Calculations on the second intermediate in the aqueous cleavage of the Hf-O bond of Hf(OH)3-OTi(OH)3 (a cluster model of doped or mixed HfO2) by HF (3 further explicit waters, etchant at 1 mol/L, a path on which the metal first binds the new group; at this point: with the bond whole and a new group other than water on the metal) with ωB97M-V/SMD//B3LYP-D4 yield a Hf-O Wiberg bond order (bond to the leaving group) of 0.48.
Calculations on the intermediate in the aqueous cleavage of the Hf-O bond of Hf(OH)3-OAl(OH)2(H2O) (a cluster model of doped or mixed HfO2) by H3PO4 (3 further explicit waters, etchant at 1 mol/L, a path on which the metal first binds the new group; at this point: with the bond whole and a new group other than water on the metal) with ωB97M-V/SMD//B3LYP-D4 yield a Hf-O Wiberg bond order (bond to the leaving group) of 0.49, an intrinsic atomic orbital charge on the central Hf of 1.75 e and an intrinsic atomic orbital charge on the leaving O of -0.83 e.
Calculations on the first intermediate in the aqueous cleavage of the Hf-O bond of Hf(OH)3-OTi(OH)3 (a cluster model of doped or mixed HfO2) by HF with H3O⁺ (3 further explicit waters, etchant at 1 mol/L, its parts already together, a path on which the metal first binds the new group; at this point: with the bond whole and a new group other than water on the metal) with ωB97M-V/SMD//B3LYP-D4 yield a Hf-O Wiberg bond order (bond to the leaving group) of 0.56.